At the RPA+rSE@PBEsol//r2SCAN+rVV10 level, acetylacetone (enol) adsorbed on β-Si3N4(0001) with 6.0 F and 6.0 NH per nm² (undissociated, 0.67 molecules/nm²) (remark: not checked against measurements) shows an E_ads (negative for stable adsorption) of -0.58 eV. According to optB88-vdW//rev-vdW-DF2, SiH2I2 adsorbed on the Si-terminated (10-11) surface of hexagonal MoSi2 (remark: the same calculation in rev-vdW-DF2 missed its lab check) has an adsorption energy (negative values indicate binding) of -0.73 eV and an E_f [HI(g)/SiH4(g)/H2(g) reference] of -2.09 eV. At the HSE06-D3//r2SCAN+rVV10 level, AsH3 on Si(100)-(2×1) bearing an OH–H pair on every dimer in the same-side (non-alternating) arrangement along the row (undissociated, 0.85 molecules/nm²) (remark: not checked against measurements) shows an E_ads (negative for stable adsorption) of -0.37 eV. According to optB88-vdW//rev-vdW-DF2, Si2Cl6 adsorbed on Co-precovered (2.7 nm⁻²) Si-terminated CoSi2(111) (supercell area of 1.12 nm²) (remark: the same calculation in rev-vdW-DF2 missed its lab check on clean surfaces) has an adsorption energy (negative values indicate binding) of -1.14 eV. At the RPA+rSE@PBEsol//r2SCAN+rVV10 level, AlMe2Cl adsorbed on α-cristobalite SiO2(101) with 4.9 Cl per nm² (undissociated, 0.61 molecules/nm²) (remark: not checked against measurements; counts from the monomer, though the vapour can be largely dimers; at best metastable, as a reacted form is lower in r2SCAN+rVV10) shows an E_ads (negative for stable adsorption) of -0.47 eV. According to optB88-vdW//rev-vdW-DF2, AlH3 adsorbed on the Cu (111) facet (remark: the same calculation in rev-vdW-DF2 missed its lab check; some starts fell apart, so it may be short-lived) has an adsorption energy (negative values indicate binding) of -1.68 eV and an E_form (ref. Al(s), H2(g)) of -0.47 eV. At the r2SCAN+rVV10//rev-vdW-DF2 level, O2 adsorbed on Ir(111) precovered with 2.9 PF3 per nm² (1.03 nm² cell) (remark: the same calculation in rev-vdW-DF2 missed its lab check on clean surfaces) shows an adsorption energy (negative values indicate binding) of -1.52 eV and a change in adsorption energy relative to the clean surface (positive = weaker binding) of 0.03 eV. At the rev-vdW-DF2//r2SCAN+rVV10 level, N2H4 adsorbed on hydroxylated m-HfO2(-111), 2.3 terminal + 2.3 bridging OH nm⁻² (undissociated, 0.76 molecules/nm²) (remark: not checked against measurements) shows an E_ads (negative for stable adsorption) of -1.59 eV. According to r2SCAN+rVV10, C2H4 adsorbed at the hydroxylated (001) surface of anatase TiO2, with a terminal OH density of 4.7 nm⁻² (undissociated, 0.78 molecules/nm²) (remark: not checked against measurements; the real surface's reconstruction is left out) has an E_ads (negative for stable adsorption) of -0.39 eV. At the r2SCAN+rVV10//rev-vdW-DF2 level, NH3 adsorbed on Ru(0001) precovered with 1.3 (EtCp) per nm² (1.59 nm² cell) (remark: the same calculation in rev-vdW-DF2 missed its lab check on clean surfaces) shows an adsorption energy (negative values indicate binding) of -1.10 eV. At the rev-vdW-DF2 level, CH3OH* on PhEt-covered Mo(110) (1.7 PhEt nm⁻²) (1.75 nm² cell, PhEt: ethylbenzene) (remark: this method missed its lab check on clean surfaces; the search may have missed a lower arrangement of the layer) shows an adsorption energy (negative values indicate binding) of -0.62 eV. At the HSE06-D3//r2SCAN+rVV10 level, atomic Cl adsorbed on amorphous Al2O3 with 7.2 F per nm² (0.90 adsorbates per nm²) (remark: not checked against measurements; one small patch, and a learned potential made the glass; the surface is metastable, as it has a lower form; a bond of the surface opens) shows an E_ads (negative for stable adsorption) of -0.75 eV and an adsorption energy relative to ½ Cl2 of 0.56 eV. At the r2SCAN+rVV10//rev-vdW-DF2 level, SiCl3CH3 adsorbed on Ru/Si-terminated CsCl-type RuSi(110) (remark: the same calculation in rev-vdW-DF2 missed its lab check) shows an adsorption energy (negative values indicate binding) of -0.61 eV and an E_form using CH4, SiH4, HCl and H2 gases as references of -3.10 eV. According to ωB97M-V//r2SCAN+rVV10, SiH4 adsorbed on hydroxylated β-Ga2O3(010), with 5.8 terminal OH and 5.8 bridging OH per nm² (coverage 0.73 per nm², intact) (remark: not checked against measurements) has an E_ads (negative for stable adsorption) of -0.37 eV. At the optB88-vdW//rev-vdW-DF2 level, BH2N(C(CH3)(NCH(CH3)2))(CH(CH3)2) adsorbed on the Co(0001) surface (remark: the same calculation in rev-vdW-DF2 missed its lab check) shows an adsorption energy (negative values indicate binding) of -2.28 eV and an E_form using BH3, NH3, CH4 and H2 gases as references of 2.91 eV. At the RPBE-D3//r2SCAN+rVV10 level, HfCp2Me2 adsorbed on diamond(100)-(2×1), with one H on each dimer atom (coverage 0.99 per nm², intact) (remark: not checked against measurements) shows an E_ads (negative for stable adsorption) of -0.59 eV. At the RPBE-D3//r2SCAN+rVV10 level, HfCl4 on 2×1-reconstructed Si0.5Ge0.5(100) with both atoms of each dimer capped by one Cl (undissociated, 0.82 molecules/nm²) (remark: not checked against measurements; one random arrangement of the alloy) shows an E_ads (negative for stable adsorption) of -0.29 eV. At the RPBE//rev-vdW-DF2 level, CH2CO adsorbed on Pt(111) (remark: the same calculation in rev-vdW-DF2 missed its lab check) shows an adsorption energy (negative values indicate binding) of -1.09 eV and an E_f [CH4(g)/H2O(g)/H2(g) reference] of 2.86 eV. According to r2SCAN+rVV10, HfCl4 adsorbed on GaN(10-10) carrying a single NH2 on every top-layer Ga and a single H on every top-layer N (undissociated, 1.01 molecules/nm²) (remark: not checked against measurements) has an E_ads (negative for stable adsorption) of -2.46 eV. According to RPBE-D3//r2SCAN+rVV10, AlMe2Cl adsorbed on a free monolayer of WSe2 (coverage 0.66 per nm², intact) (remark: not checked against measurements; counts from the monomer, though the vapour can be largely dimers) has an E_ads (negative for stable adsorption) of -0.67 eV. According to r2SCAN+rVV10, trisilylamine adsorbed on TiN(111), with a full layer of NH in the places of the next N (undissociated, 1.08 molecules/nm²) (remark: not checked against measurements; an idealized termination) has an E_ads (negative for stable adsorption) of -0.52 eV. At the r2SCAN+rVV10 level, NH3 adsorbed on bare NiAl(110) (coverage 1.08 per nm², intact) (remark: this method missed its lab check) shows an E_ads (negative for stable adsorption) of -0.97 eV. At the RPBE-D3//r2SCAN+rVV10 level, CO adsorbed on hydroxylated bixbyite In2O3(111), with 3.4 bridging OH per nm² (coverage 0.56 per nm², intact) (remark: not checked against measurements; at best metastable, as a reacted form is lower in r2SCAN+rVV10; a bond of the surface opens) shows an E_ads (negative for stable adsorption) of 0.15 eV. According to HSE06-D3//r2SCAN+rVV10, NbCl5 adsorbed on the clean, buckled-dimer Ge(100)-p(2×2) surface (undissociated, 0.78 molecules/nm²) (remark: the same calculation in r2SCAN+rVV10 missed its lab check; partly dissociated, with a bond stretched by over 18%) has an E_ads (negative for stable adsorption) of -2.18 eV. At the r2SCAN+rVV10 level, HNEtMe adsorbed on bare RuAl(110) (undissociated, 1.00 molecules/nm²) (remark: this method missed its lab check) shows an E_ads (negative for stable adsorption) of -1.49 eV. According to rev-vdW-DF2, Mo/N-terminated β-Mo2N(001) with adsorbed HCN (remark: this method missed its lab check) has an adsorption energy (negative values indicate binding) of -2.39 eV and an E_f [CH4(g)/NH3(g)/H2(g) reference] of 0.82 eV. According to optB88-vdW//rev-vdW-DF2, N(CH3)3 adsorbed on the (110) facet of Al3Ta with Al as the terminating layer (remark: the same calculation in rev-vdW-DF2 missed its lab check) has an adsorption energy (negative values indicate binding) of -1.14 eV and an E_f [CH4(g)/NH3(g)/H2(g) reference] of 1.48 eV. According to r2SCAN+rVV10, the MoCl5/cubic TaN(100) adsorption system (bare surface, distorted) (undissociated, 0.65 molecules/nm²) (remark: this method missed its lab check; the thin slab distorts; the surface is metastable, as it has a lower form) has an E_ads (negative for stable adsorption) of -7.94 eV. According to ωB97M-V//r2SCAN+rVV10, SiMe3(NHSiMe3) adsorbed on a free monolayer of MoS2 (coverage 0.72 per nm², intact) (remark: not checked against measurements) has an E_ads (negative for stable adsorption) of -0.65 eV. At the r2SCAN+rVV10//rev-vdW-DF2 level, CpH* on IrAl(110) (Al/Ir termination) (remark: the same calculation in rev-vdW-DF2 missed its lab check) shows an adsorption energy (negative values indicate binding) of -2.45 eV and a formation energy referenced to gas-phase CH4 and H2 of 4.31 eV. At the rev-vdW-DF2 level, Ni(CH2CHCH2)2 adsorbed on the Ni (111) facet (remark: this method missed its lab check) shows an adsorption energy (negative values indicate binding) of -2.07 eV and a formation energy (reference species: Ni(s), CH4(g), H2(g)) of 5.24 eV. At the HSE06-D3//r2SCAN+rVV10 level, CH4 on a hydroxylated hexagonal La2O3(0001) slab with 10.0 surface OH per nm² (undissociated, 0.83 molecules/nm²) (remark: not checked against measurements; one of several forms of this termination; the surface is metastable, as it has a lower form) shows an E_ads (negative for stable adsorption) of -0.26 eV.